First-principles data

crystal; space group; method; calculated band gap [eV]
BiInTe2; R3m; PBEsol; 0.00